Relaxed structures from a DFT study of the etch step (*O)SiF3 + SF4(g) → *OSF3 + SiF4(g) (SF4 breaking the last Si-O back bond; once the site has reacted with 1 HF) on α-quartz SiO2(0001) with 9.7 geminal silanols per nm²

They can include metastable forms, forms that only their symmetry keeps from distorting, and reference structures, such as a clean host or a free molecule. Many lattices were held, and may come from another functional. Learned potentials proposed many of the starting structures, and made any amorphous part.

A slab (3 F, 27 H, 82 O, 1 S and 34 Si atoms), relaxed in r2SCAN+rVV10 with the first 56 atoms held:
147
Lattice="12.8783 0 0 -6.4392 11.153 0 0 0 27.5" pbc="T T F"
O 4.898 0.035 6
H 0.004 0.703 6.009
O 0.299 1.628 6
H 8.283 2.296 6.009
O 8.578 3.221 6
H 3.683 3.89 6.009
O 3.978 4.815 6
H -0.916 5.483 6.009
O -0.621 6.408 6
H 7.363 7.076 6.009
O 7.658 8.001 6
H 2.764 8.669 6.009
O 3.058 9.595 6
H -1.836 10.263 6.009
H 6.634 0.006 6.192
H 2.035 1.599 6.192
H 10.314 3.192 6.192
H 5.714 4.786 6.192
H 1.115 6.379 6.192
H -3.484 7.972 6.192
H 4.794 9.565 6.192
O 7.541 0.274 6.441
O 2.942 1.867 6.441
O -1.658 3.46 6.441
O 6.621 5.053 6.441
O 2.022 6.647 6.441
O -2.578 8.24 6.441
O 5.701 9.833 6.441
Si 4.106 0.968 7.098
Si -0.493 2.562 7.098
Si 7.786 4.155 7.098
Si 3.187 5.748 7.098
Si -1.413 7.341 7.098
Si 6.866 8.935 7.098
Si 2.267 10.528 7.098
O 9.677 0.513 7.697
O 5.077 2.107 7.697
O 0.478 3.7 7.697
O 8.757 5.293 7.697
O 4.157 6.887 7.697
O -0.442 8.48 7.697
O -5.042 10.073 7.697
O -0.869 1.538 8.291
O 7.41 3.131 8.291
O 2.81 4.724 8.291
O -1.789 6.317 8.291
O 6.49 7.911 8.291
O 1.891 9.504 8.291
O -2.709 11.097 8.291
Si 10.744 0.739 8.89
Si 6.144 2.333 8.89
Si 1.545 3.926 8.89
Si -3.054 5.519 8.89
Si 5.225 7.113 8.89
Si 0.625 8.706 8.89
Si -3.974 10.299 8.89
O 1.109 7.276 9.436
O 6.603 0.902 9.481
O 10.299 4.109 9.506
O 5.711 5.699 9.486
O -3.479 8.896 9.503
O 4.793 10.465 9.454
O 2.06 2.54 9.56
O 4.464 7.93 10.048
O 10.079 1.585 10.1
O 5.477 3.164 10.109
O 0.84 4.765 10.08
O 9.146 6.377 10.095
O -0.055 9.524 10.104
O -4.669 11.149 10.069
Si 4.406 9.427 10.631
Si 1.727 1.461 10.724
Si 10.038 3.076 10.726
Si 5.439 4.669 10.701
Si 0.818 6.268 10.66
Si -3.772 7.869 10.719
Si -0.122 11.023 10.687
O 2.923 9.728 11.191
O 4.834 0.057 11.319
O 0.263 1.697 11.347
O -0.625 6.526 11.329
O 8.59 3.289 11.404
O 3.979 4.872 11.367
O 7.656 8.143 11.377
O -1.694 3.322 11.849
O 6.584 4.91 11.81
O 1.963 6.518 11.767
O 5.454 9.579 11.832
O 7.387 0.129 11.868
O -2.642 8.091 11.861
O 2.804 1.566 11.954
Si 3.271 5.864 12.437
Si 2.317 10.611 12.402
Si 4.12 0.852 12.51
Si -0.414 2.598 12.511
Si 7.837 4.19 12.527
Si -1.327 7.4 12.497
Si 6.816 8.999 12.465
O 9.805 0.572 12.896
O 4.316 6.986 12.906
O -5.174 10.297 12.873
O 0.708 3.618 13.066
O 8.885 5.252 13.127
O -0.28 8.497 13.062
O 5.104 1.852 13.254
H -5.676 10.952 13.384
O 7.299 3.268 13.73
O -1.736 6.466 13.738
O 2.001 9.686 13.685
O -2.638 10.809 13.68
O -0.855 1.668 13.753
O 2.806 5.067 13.761
O 6.487 8.128 13.775
Si 10.729 0.806 14.221
Si 5.241 7.205 14.24
Si 1.593 4.162 14.312
Si -2.949 5.563 14.324
Si 0.771 8.817 14.258
Si 6.136 2.385 14.403
F 1.902 0.626 14.83
O 5.903 5.869 14.811
S -3.514 10.334 14.832
O -2.119 4.282 14.891
O 1.475 7.539 14.942
O 4.945 10.645 14.852
O 6.984 1.226 15.144
H 5.47 5.064 15.145
H 1.022 6.683 15.126
F -2.471 8.963 15.084
H 4.531 9.787 15.078
O 2.406 3.071 15.194
H 10.335 3.434 15.15
H -0.348 4.813 15.196
O 0.599 5.062 15.245
H 6.685 0.303 15.303
H 8.9 1.57 15.288
O 9.863 1.737 15.252
H 2.081 2.161 15.28
H 3.373 7.822 15.297
O 4.322 8.048 15.304
H 4.257 3.178 15.362
O 5.229 3.293 15.404
O 0.037 9.778 15.365
O 9.076 6.333 15.46
H -0.877 9.513 15.555
F -2.762 11.011 16.06
H -3.326 6.757 16.176

A slab (3 F, 27 H, 82 O, 1 S and 34 Si atoms), relaxed in r2SCAN+rVV10 with the first 56 atoms held:
147
Lattice="12.8783 0 0 -6.4392 11.153 0 0 0 27.5" pbc="T T F"
O 4.898 0.035 6
H 0.004 0.703 6.009
O 0.299 1.628 6
H 8.283 2.296 6.009
O 8.578 3.222 6
H 3.683 3.89 6.009
O 3.978 4.815 6
H -0.916 5.483 6.009
O -0.621 6.408 6
H 7.363 7.076 6.009
O 7.658 8.001 6
H 2.764 8.669 6.009
O 3.058 9.595 6
H -1.836 10.263 6.009
H 6.634 0.006 6.192
H 2.035 1.599 6.192
H 10.314 3.192 6.192
H 5.714 4.786 6.192
H 1.115 6.379 6.192
H -3.484 7.972 6.192
H 4.794 9.565 6.192
O 7.541 0.274 6.441
O 2.942 1.867 6.441
O -1.658 3.46 6.441
O 6.621 5.054 6.441
O 2.022 6.647 6.441
O -2.578 8.24 6.441
O 5.701 9.833 6.441
Si 4.106 0.968 7.098
Si -0.493 2.562 7.098
Si 7.786 4.155 7.098
Si 3.186 5.748 7.098
Si -1.413 7.342 7.098
Si 6.866 8.935 7.098
Si 2.267 10.528 7.098
O 9.677 0.514 7.697
O 5.077 2.107 7.697
O 0.478 3.7 7.697
O 8.757 5.293 7.697
O 4.157 6.887 7.697
O -0.442 8.48 7.697
O -5.042 10.073 7.697
O -0.869 1.538 8.291
O 7.41 3.131 8.291
O 2.81 4.724 8.291
O -1.789 6.317 8.291
O 6.49 7.911 8.291
O 1.891 9.504 8.291
O -2.709 11.097 8.291
Si 10.744 0.739 8.89
Si 6.144 2.333 8.89
Si 1.545 3.926 8.89
Si -3.054 5.519 8.89
Si 5.224 7.113 8.89
Si 0.625 8.706 8.89
Si -3.974 10.299 8.89
O 4.795 10.461 9.449
O 6.62 0.905 9.471
O 10.304 4.109 9.506
O 5.7 5.694 9.484
O 1.084 7.278 9.459
O -3.479 8.895 9.497
O 2.055 2.537 9.557
O 10.087 1.578 10.103
O 5.472 3.156 10.109
O 0.856 4.769 10.091
O 9.145 6.378 10.094
O 4.468 7.929 10.053
O -0.054 9.533 10.102
O -4.67 11.149 10.069
Si 4.411 9.429 10.631
Si 1.726 1.462 10.726
Si 10.044 3.071 10.721
Si 5.43 4.661 10.696
Si 0.831 6.267 10.691
Si -3.756 7.871 10.719
Si -0.114 11.032 10.679
O 2.932 9.731 11.201
O 4.845 0.089 11.303
O 0.265 1.702 11.354
O 8.576 3.258 11.369
O 3.975 4.847 11.374
O -0.592 6.487 11.419
O 7.68 8.154 11.397
O 6.579 4.901 11.801
O 2.01 6.539 11.762
O -2.606 8.097 11.835
O 5.464 9.579 11.829
O 7.391 0.135 11.865
O 2.809 1.573 11.949
O -1.698 3.318 11.852
Si 3.289 5.848 12.45
Si 2.32 10.621 12.405
Si 4.124 0.86 12.506
Si -0.415 2.6 12.521
Si 7.844 4.174 12.487
Si -1.331 7.398 12.54
Si 6.837 9.032 12.463
O 9.799 0.587 12.901
O 4.391 6.914 12.931
O -5.157 10.331 12.858
O 8.911 5.238 13.043
O 0.708 3.614 13.084
O -0.279 8.493 13.103
O 5.089 1.869 13.269
H -5.626 10.982 13.403
O -2.597 10.782 13.644
O 7.313 3.276 13.715
O 2.001 9.7 13.69
O -0.861 1.672 13.762
O 2.795 5.074 13.772
O -1.823 6.532 13.801
O 6.509 8.178 13.791
Si 10.718 0.82 14.231
Si 1.572 4.183 14.335
Si -3.015 5.564 14.323
Si 5.284 7.23 14.259
Si 0.779 8.835 14.285
Si 6.128 2.424 14.396
F 1.991 0.7 14.769
S -3.458 10.346 14.829
O -2.134 4.311 14.877
O 6.053 5.964 14.903
O 4.927 10.652 14.858
O 1.492 7.566 14.977
H 1.033 6.707 15.149
F -2.476 8.992 15.082
H 4.503 9.805 15.095
O 6.939 1.279 15.192
H 10.334 3.472 15.174
H -0.377 4.879 15.188
O 0.572 5.123 15.218
H 5.632 5.117 15.162
H 6.659 0.345 15.323
H 8.895 1.587 15.311
O 9.856 1.748 15.264
H 2.116 2.188 15.28
O 2.365 3.129 15.272
O 5.247 3.415 15.347
H 7.995 6.232 15.335
H 3.37 7.805 15.278
O 4.32 8.033 15.304
H 4.276 3.293 15.363
O 0.063 9.816 15.387
O 8.957 6.237 15.473
H -0.812 9.52 15.674
F -2.688 11.052 16.03

A slab (3 F, 27 H, 82 O, 1 S and 34 Si atoms), relaxed in r2SCAN+rVV10 with the first 56 atoms held:
147
Lattice="12.8783 0 0 -6.4392 11.153 0 0 0 27.5" pbc="T T F"
O 4.898 0.035 6
H 0.004 0.703 6.009
O 0.299 1.628 6
H 8.283 2.296 6.009
O 8.578 3.221 6
H 3.683 3.89 6.009
O 3.978 4.815 6
H -0.916 5.483 6.009
O -0.621 6.408 6
H 7.363 7.076 6.009
O 7.658 8.001 6
H 2.764 8.669 6.009
O 3.058 9.595 6
H -1.836 10.263 6.009
H 6.634 0.006 6.192
H 2.035 1.599 6.192
H 10.314 3.192 6.192
H 5.714 4.786 6.192
H 1.115 6.379 6.192
H -3.484 7.972 6.192
H 4.794 9.565 6.192
O 7.541 0.274 6.441
O 2.942 1.867 6.441
O -1.658 3.46 6.441
O 6.621 5.053 6.441
O 2.022 6.647 6.441
O -2.578 8.24 6.441
O 5.701 9.833 6.441
Si 4.106 0.968 7.098
Si -0.493 2.562 7.098
Si 7.786 4.155 7.098
Si 3.187 5.748 7.098
Si -1.413 7.341 7.098
Si 6.866 8.935 7.098
Si 2.267 10.528 7.098
O 9.677 0.513 7.697
O 5.077 2.107 7.697
O 0.478 3.7 7.697
O 8.757 5.293 7.697
O 4.157 6.887 7.697
O -0.442 8.48 7.697
O -5.042 10.073 7.697
O -0.869 1.538 8.291
O 7.41 3.131 8.291
O 2.81 4.724 8.291
O -1.789 6.317 8.291
O 6.49 7.911 8.291
O 1.891 9.504 8.291
O -2.709 11.097 8.291
Si 10.744 0.739 8.89
Si 6.144 2.333 8.89
Si 1.545 3.926 8.89
Si -3.054 5.519 8.89
Si 5.225 7.113 8.89
Si 0.625 8.706 8.89
Si -3.974 10.299 8.89
O 6.576 0.908 9.5
O 2.068 2.539 9.54
O 10.304 4.089 9.452
O 5.686 5.692 9.484
O 1.103 7.298 9.512
O -3.498 8.875 9.463
O 4.829 10.487 9.487
O 1.814 0.001 10.101
O 10.006 1.556 10.065
O 5.472 3.174 10.096
O 0.837 4.767 10.071
O 9.149 6.365 10.096
O 4.518 7.941 10.076
O -0.065 9.549 10.094
Si 9.958 3.056 10.642
Si 1.801 1.483 10.746
Si 5.409 4.664 10.699
Si 0.809 6.245 10.705
Si -3.759 7.867 10.697
Si 4.485 9.436 10.667
Si -0.111 11.035 10.725
O 3.008 9.702 11.25
O 8.49 3.316 11.253
O 0.323 1.738 11.366
O 3.951 4.843 11.374
O -0.649 6.452 11.37
O 7.68 8.119 11.386
O 4.913 0.076 11.489
O 7.488 0.15 11.821
O -1.823 3.249 11.801
O 6.538 4.952 11.824
O -2.6 8.126 11.794
O 2.907 1.666 11.924
O 1.934 6.437 11.855
O 5.55 9.587 11.866
Si -0.467 2.667 12.42
Si 7.876 4.271 12.405
Si 2.382 10.631 12.413
Si 3.224 5.728 12.512
Si -1.324 7.422 12.472
Si 6.905 8.995 12.505
Si 4.239 1.038 12.613
O 9.898 0.576 12.897
O 0.446 3.92 12.867
O 8.987 5.354 12.854
O 5.305 2.205 13.024
O -0.203 8.473 12.971
O -4.978 10.165 12.991
O 4.261 6.828 13.061
O 7.514 3.445 13.74
O 2.024 9.727 13.702
O -0.821 1.821 13.764
O 2.749 4.817 13.78
O -1.83 6.647 13.799
O 6.514 8.047 13.779
H -5.178 10.61 13.82
O 3.919 0.232 14.005
Si 10.791 0.899 14.219
Si 1.334 4.166 14.197
Si -3.084 5.705 14.223
Si 0.771 8.848 14.212
Si 6.338 2.464 14.265
Si 5.21 7.23 14.304
O 7.162 1.168 14.785
H 8.331 7.261 14.849
O 1.606 2.734 14.922
O 5.06 10.78 14.894
H 0.803 2.201 15.018
O -2.369 4.479 14.988
O 1.5 7.63 14.979
H -1.048 9.882 14.98
H 6.78 0.307 15.057
H 10.136 3.58 15.124
O 5.758 5.888 15.052
H 4.636 9.927 15.115
H 8.921 1.598 15.203
O 9.876 1.817 15.215
O 0.528 5.186 15.187
O 8.752 6.473 15.222
H 1.043 6.781 15.182
O -0.117 9.781 15.221
H -0.431 5.019 15.256
H 6.699 5.875 15.29
H 3.377 7.992 15.307
O 4.335 8.185 15.293
F 2.149 0.147 15.533
O 5.551 3.103 15.527
H 5.297 4.038 15.452
S 3.439 1.065 15.555
F 4.391 0.047 16.279
F 2.964 1.571 17.06

A slab (7 F, 27 H, 82 O, 1 S and 35 Si atoms), relaxed in r2SCAN+rVV10 with the first 56 atoms held:
152
Lattice="12.8783 0 0 -6.4392 11.153 0 0 0 27.5" pbc="T T F"
O 4.898 0.035 6
H 0.004 0.703 6.009
O 0.299 1.628 6
H 8.283 2.296 6.009
O 8.578 3.221 6
H 3.683 3.89 6.009
O 3.978 4.815 6
H -0.916 5.483 6.009
O -0.621 6.408 6
H 7.363 7.076 6.009
O 7.658 8.001 6
H 2.764 8.669 6.009
O 3.058 9.595 6
H -1.836 10.263 6.009
H 6.634 0.006 6.192
H 2.035 1.599 6.192
H 10.314 3.192 6.192
H 5.714 4.786 6.192
H 1.115 6.379 6.192
H -3.484 7.972 6.192
H 4.794 9.565 6.192
O 7.541 0.274 6.441
O 2.942 1.867 6.441
O -1.658 3.46 6.441
O 6.621 5.053 6.441
O 2.022 6.647 6.441
O -2.578 8.24 6.441
O 5.701 9.833 6.441
Si 4.106 0.968 7.098
Si -0.493 2.562 7.098
Si 7.786 4.155 7.098
Si 3.187 5.748 7.098
Si -1.413 7.341 7.098
Si 6.866 8.935 7.098
Si 2.267 10.528 7.098
O 9.677 0.513 7.697
O 5.077 2.107 7.697
O 0.478 3.7 7.697
O 8.757 5.293 7.697
O 4.157 6.887 7.697
O -0.442 8.48 7.697
O -5.042 10.073 7.697
O -0.869 1.538 8.291
O 7.41 3.131 8.291
O 2.81 4.724 8.291
O -1.789 6.317 8.291
O 6.49 7.911 8.291
O 1.891 9.504 8.291
O -2.709 11.097 8.291
Si 10.744 0.739 8.89
Si 6.144 2.333 8.89
Si 1.545 3.926 8.89
Si -3.054 5.519 8.89
Si 5.225 7.113 8.89
Si 0.625 8.706 8.89
Si -3.974 10.299 8.89
O 6.624 0.911 9.482
O 2.055 2.527 9.52
O 10.299 4.106 9.498
O 5.705 5.695 9.483
O 1.09 7.29 9.504
O -3.481 8.888 9.482
O 4.802 10.469 9.46
O 10.048 1.568 10.085
O 5.48 3.164 10.103
O 0.853 4.766 10.089
O 9.139 6.384 10.094
O 4.497 7.932 10.07
O -0.067 9.537 10.09
O -4.655 11.139 10.086
Si 4.439 9.433 10.645
Si 1.743 1.47 10.707
Si 9.995 3.06 10.694
Si 5.434 4.663 10.696
Si 0.832 6.252 10.717
Si -3.741 7.881 10.72
Si -0.13 11.031 10.683
O 2.955 9.706 11.216
O 4.833 0.094 11.303
O 0.259 1.695 11.302
O 8.531 3.279 11.333
O 3.974 4.841 11.361
O -0.588 6.462 11.453
O 7.733 8.221 11.451
O -1.766 3.268 11.844
O 6.568 4.927 11.817
O 1.989 6.472 11.826
O -2.571 8.099 11.81
O 5.501 9.606 11.835
O 7.393 0.099 11.865
O 2.827 1.644 11.907
Si 2.314 10.584 12.413
Si 4.153 0.94 12.495
Si -0.452 2.579 12.454
Si 7.861 4.219 12.471
Si 3.275 5.767 12.487
Si 6.857 9.063 12.518
Si -1.331 7.394 12.551
O 9.796 0.555 12.908
O 0.611 3.674 12.972
O 8.959 5.277 12.988
O 4.339 6.845 13.014
O -5.212 10.395 13.023
O 5.205 2.026 13.055
O -0.304 8.507 13.126
H -5.824 11.042 13.41
O -0.82 1.625 13.715
O 7.395 3.351 13.748
O 2.006 9.647 13.691
O -2.623 11.122 13.75
O 2.815 4.884 13.768
O -1.829 6.569 13.842
O 6.478 8.147 13.787
Si 10.741 0.795 14.212
Si 1.532 4.035 14.248
Si 6.191 2.423 14.284
Si -2.988 5.529 14.305
Si 5.272 7.207 14.295
Si 0.783 8.788 14.296
F -3.717 8.822 14.506
O -2.071 4.267 14.788
O 1.49 7.478 14.926
Si -3.424 10.32 14.859
O 4.957 10.637 14.85
O 7.001 1.217 14.99
O 2.236 2.75 14.972
O 6.044 5.951 14.961
H 10.385 3.442 15.11
H 1.038 6.632 15.134
H 4.534 9.794 15.105
H 6.679 0.317 15.211
O 9.901 1.741 15.248
H -0.336 4.737 15.222
H 5.632 5.092 15.177
H 8.935 1.6 15.259
H 1.713 2.005 15.291
H 4.336 3.112 15.299
O 5.284 3.32 15.316
O 0.629 4.922 15.276
H 3.38 7.809 15.313
O 4.328 8.037 15.342
H 8.023 6.161 15.358
O 0.129 9.762 15.433
O 8.972 6.043 15.522
F -4.65 11.101 15.475
H -0.719 9.557 15.847
F -2.443 10.177 16.105
F 3.57 1.627 17.332
F 1.555 2.439 17.878
S 2.976 3.086 17.933
F 2.279 4.399 18.666
F 3.459 2.621 19.338

A slab (7 F, 27 H, 82 O, 1 S and 35 Si atoms), relaxed in r2SCAN+rVV10 with the first 56 atoms held:
152
Lattice="12.8783 0 0 -6.4392 11.153 0 0 0 27.5" pbc="T T F"
O 4.898 0.035 6
H 0.004 0.703 6.009
O 0.299 1.628 6
H 8.283 2.296 6.009
O 8.578 3.221 6
H 3.683 3.89 6.009
O 3.978 4.815 6
H -0.916 5.483 6.009
O -0.621 6.408 6
H 7.363 7.076 6.009
O 7.658 8.001 6
H 2.764 8.669 6.009
O 3.058 9.595 6
H -1.836 10.263 6.009
H 6.634 0.006 6.192
H 2.035 1.599 6.192
H 10.314 3.192 6.192
H 5.714 4.786 6.192
H 1.115 6.379 6.192
H -3.484 7.972 6.192
H 4.794 9.565 6.192
O 7.541 0.274 6.441
O 2.942 1.867 6.441
O -1.658 3.46 6.441
O 6.621 5.053 6.441
O 2.022 6.647 6.441
O -2.578 8.24 6.441
O 5.701 9.833 6.441
Si 4.106 0.968 7.098
Si -0.493 2.562 7.098
Si 7.786 4.155 7.098
Si 3.187 5.748 7.098
Si -1.413 7.341 7.098
Si 6.866 8.935 7.098
Si 2.267 10.528 7.098
O 9.677 0.513 7.697
O 5.077 2.107 7.697
O 0.478 3.7 7.697
O 8.757 5.293 7.697
O 4.157 6.887 7.697
O -0.442 8.48 7.697
O -5.042 10.073 7.697
O -0.869 1.538 8.291
O 7.41 3.131 8.291
O 2.81 4.724 8.291
O -1.789 6.317 8.291
O 6.49 7.911 8.291
O 1.891 9.504 8.291
O -2.709 11.097 8.291
Si 10.744 0.739 8.89
Si 6.144 2.333 8.89
Si 1.545 3.926 8.89
Si -3.054 5.519 8.89
Si 5.225 7.113 8.89
Si 0.625 8.706 8.89
Si -3.974 10.299 8.89
O 4.823 10.47 9.444
O 6.605 0.909 9.488
O 10.313 4.098 9.468
O 5.689 5.699 9.505
O 1.104 7.294 9.498
O -3.478 8.885 9.475
O 2.056 2.543 9.566
O 4.468 7.934 10.05
O 10.05 1.566 10.087
O 5.468 3.163 10.1
O 0.838 4.775 10.076
O 9.155 6.374 10.104
O -0.064 9.54 10.095
O -4.656 11.148 10.08
Si 4.423 9.436 10.618
Si 1.749 1.463 10.744
Si 10 3.067 10.67
Si 5.4 4.654 10.703
Si 0.815 6.259 10.703
Si -3.755 7.88 10.71
Si -0.145 11.034 10.697
O 2.938 9.761 11.154
O 4.834 0.085 11.348
O 0.258 1.705 11.328
O 8.524 3.306 11.273
O 3.939 4.822 11.375
O -0.62 6.493 11.405
O 7.679 8.172 11.376
O -1.779 3.291 11.832
O 6.525 4.901 11.841
O 1.958 6.467 11.834
O -2.609 8.122 11.829
O 5.454 9.569 11.835
O 7.388 0.133 11.868
O 2.816 1.591 11.968
Si 7.841 4.19 12.438
Si 2.334 10.634 12.371
Si -0.468 2.598 12.457
Si 3.238 5.752 12.497
Si -1.329 7.429 12.523
Si 6.841 9.038 12.46
Si 4.116 0.841 12.589
O 9.808 0.607 12.875
O -5.163 10.316 12.9
O 0.574 3.718 12.974
O 8.9 5.263 12.995
O 4.323 6.811 13.023
O -0.242 8.486 13.087
O 5.133 1.959 13.193
O 2.067 9.679 13.643
H -5.542 10.841 13.621
O 7.409 3.256 13.68
O 6.482 8.114 13.739
O -0.868 1.725 13.755
O 2.761 4.902 13.797
O -1.841 6.57 13.79
O -2.636 10.972 13.787
Si 10.717 0.853 14.208
Si 0.837 8.835 14.249
Si 6.211 2.388 14.315
Si 1.413 4.157 14.273
Si -3.083 5.668 14.289
Si 5.252 7.233 14.276
O 1.565 7.558 14.925
O 4.928 10.695 14.854
H 1.725 1.974 15.031
O -2.343 4.429 15.024
O 5.948 5.928 15
F 1.87 0.437 15.137
O 6.936 1.219 15.143
H 1.072 6.729 15.129
H 4.506 9.849 15.09
H 6.71 0.253 15.209
O 9.836 1.787 15.227
O 1.897 2.924 15.222
H 10.167 3.529 15.153
H -0.435 4.963 15.241
O 0.52 5.167 15.189
H 6.908 6.053 15.168
Si -3.341 10.408 15.154
H 8.883 1.584 15.285
H 5.537 4.356 15.267
O 8.793 6.455 15.311
H 3.361 7.853 15.275
O 4.318 8.061 15.321
F -2.279 9.105 15.252
O 5.43 3.371 15.393
H -4.056 7.424 15.361
F -4.514 9.325 15.442
O 0.148 9.807 15.363
H -0.793 9.576 15.528
F -2.664 11.111 16.459
S 3.715 2.614 16.7
F 3.542 4.13 16.92
F 2.58 2.216 17.69
F 4.832 2.421 17.761

A slab (7 F, 27 H, 82 O, 1 S and 35 Si atoms), relaxed in r2SCAN+rVV10 with the first 56 atoms held:
152
Lattice="12.8783 0 0 -6.4392 11.153 0 0 0 27.5" pbc="T T F"
O 4.898 0.035 6
H 0.004 0.703 6.009
O 0.299 1.628 6
H 8.283 2.296 6.009
O 8.578 3.221 6
H 3.683 3.89 6.009
O 3.978 4.815 6
H -0.916 5.483 6.009
O -0.621 6.408 6
H 7.363 7.076 6.009
O 7.658 8.001 6
H 2.764 8.669 6.009
O 3.058 9.595 6
H -1.836 10.263 6.009
H 6.634 0.006 6.192
H 2.035 1.599 6.192
H 10.314 3.192 6.192
H 5.714 4.786 6.192
H 1.115 6.379 6.192
H -3.484 7.972 6.192
H 4.794 9.565 6.192
O 7.541 0.274 6.441
O 2.942 1.867 6.441
O -1.658 3.46 6.441
O 6.621 5.053 6.441
O 2.022 6.647 6.441
O -2.578 8.24 6.441
O 5.701 9.833 6.441
Si 4.106 0.968 7.098
Si -0.493 2.562 7.098
Si 7.786 4.155 7.098
Si 3.187 5.748 7.098
Si -1.413 7.341 7.098
Si 6.866 8.935 7.098
Si 2.267 10.528 7.098
O 9.677 0.513 7.697
O 5.077 2.107 7.697
O 0.478 3.7 7.697
O 8.757 5.293 7.697
O 4.157 6.887 7.697
O -0.442 8.48 7.697
O -5.042 10.073 7.697
O -0.869 1.538 8.291
O 7.41 3.131 8.291
O 2.81 4.724 8.291
O -1.789 6.317 8.291
O 6.49 7.911 8.291
O 1.891 9.504 8.291
O -2.709 11.097 8.291
Si 10.744 0.739 8.89
Si 6.144 2.333 8.89
Si 1.545 3.926 8.89
Si -3.054 5.519 8.89
Si 5.225 7.113 8.89
Si 0.625 8.706 8.89
Si -3.974 10.299 8.89
O 6.591 0.912 9.502
O 2.059 2.53 9.516
O 10.312 4.091 9.452
O 5.69 5.689 9.481
O 1.093 7.302 9.536
O -3.487 8.88 9.473
O 4.817 10.481 9.474
O 10.003 1.555 10.064
O 5.471 3.169 10.098
O 0.838 4.769 10.074
O 9.157 6.365 10.103
O 4.538 7.941 10.088
O -0.073 9.548 10.09
O -4.635 11.149 10.096
Si 9.95 3.055 10.633
Si 1.776 1.483 10.723
Si 5.4 4.663 10.694
Si 0.808 6.242 10.726
Si -3.759 7.87 10.706
Si 4.5 9.442 10.672
Si -0.117 11.033 10.718
O 8.477 3.331 11.223
O 0.289 1.737 11.317
O 3.018 9.68 11.261
O 3.939 4.84 11.354
O -0.644 6.451 11.415
O 7.689 8.132 11.398
O 4.895 0.088 11.453
O 7.473 0.118 11.831
O -1.854 3.235 11.817
O 6.516 4.936 11.837
O -2.607 8.121 11.82
O 5.582 9.647 11.842
O 2.893 1.693 11.882
O 1.933 6.42 11.881
Si -0.493 2.629 12.406
Si 7.853 4.244 12.4
Si 2.366 10.592 12.422
Si 3.226 5.698 12.523
Si -1.346 7.404 12.516
Si 6.925 9.046 12.51
Si 4.198 1.024 12.582
O 9.869 0.543 12.915
O 0.434 3.871 12.861
O 8.948 5.33 12.894
O -5.094 10.31 12.999
O 5.26 2.153 13.081
O 4.266 6.779 13.092
O -0.257 8.462 13.065
H -4.215 10.295 13.408
O -0.826 1.752 13.737
O 7.518 3.364 13.706
O 6.495 8.08 13.739
O 2.009 9.681 13.707
O 2.761 4.735 13.758
O -1.875 6.609 13.831
O 3.766 0.17 13.912
Si 10.786 0.843 14.224
Si 1.355 4.069 14.174
Si -3.026 5.541 14.219
Si 6.333 2.426 14.282
Si 5.253 7.221 14.298
Si 0.794 8.781 14.257
O 7.139 1.123 14.812
H 0.823 2.015 14.758
O 1.596 2.6 14.845
O -2.187 4.3 14.828
O 1.541 7.513 14.922
H 10.294 3.412 15.026
O 5.88 5.903 15.032
O 4.997 10.738 14.955
H 6.759 0.266 15.094
H 1.087 6.664 15.132
H 4.607 9.86 15.133
H 8.935 1.598 15.206
O 9.892 1.805 15.212
O 0.577 5.069 15.208
H 6.845 5.943 15.164
H -0.382 4.881 15.253
H 3.399 7.912 15.303
O 4.352 8.127 15.316
O 8.802 6.088 15.367
O 0.016 9.699 15.367
S 3.45 1.107 15.507
O 5.593 3.132 15.535
H 5.43 4.09 15.452
H -0.931 9.553 15.462
F 2.218 0.144 15.657
F -2.849 8.716 15.963
F 4.518 0.163 16.179
H 9.013 5.791 16.26
F 7.511 8.635 16.501
F 3.109 1.697 17.003
Si -3.931 8.595 17.095
F -3.703 7.246 17.865
F -3.73 9.767 18.102
